DFT results

Within RPBE on r2SCAN geometries, an added Ta atom in a-Ru₅₀Ta₅₀ (inserted into the largest voids, then relaxed, average over sites) (remark: not checked against measurements; a learned potential made the glass) is found to have an insertion energy relative to bulk Ta of 0.59 eV and a saddle-point solution energy of the lowest-barrier hop vs. bulk Ta of 1.79 eV.